A Ca-for-Al substitution (Ca$_{\mathrm{Al}}$) in 2H-aluminium nitride (charge +1, spin 1, about Cs symmetry, nucleus: Al with 4 N at 1.87 to 1.90 Å, 4.54 Å from the atom with the most spin, mean of 2 alike) was studied in hybrid DFT (HSE06) (remark: the isotropic part lacks core polarization), where its ²⁷Al principal hyperfine constant A$_{ii}$ (smallest in magnitude) equals 0.68 MHz, its principal ²⁷Al hyperfine coupling of second-largest magnitude equals 0.73 MHz and its aluminum-27 A-tensor principal value with the largest magnitude equals 3.13 MHz.

A pair made of a Ge-for-Al substitution and a Zr-for-Al substitution (Ge$_{\mathrm{Al}}$–Zr$_{\mathrm{Al}}$) in α-aluminium oxide (No. 167) (charge +1, spin 1/2, about C3 symmetry, nucleus: Al with 6 O at 1.83 to 1.98 Å, 3.41 Å from the atom with the most spin, mean of 3 alike) was studied in hybrid DFT (HSE06) (remark: this charge is never the stable one; the isotropic part lacks core polarization), where its ²⁷Al principal hyperfine constant A$_{ii}$ (smallest in magnitude) equals 3.54 MHz, its principal ²⁷Al hyperfine coupling of second-largest magnitude equals 3.69 MHz and its aluminum-27 A-tensor principal value with the largest magnitude equals 5.47 MHz.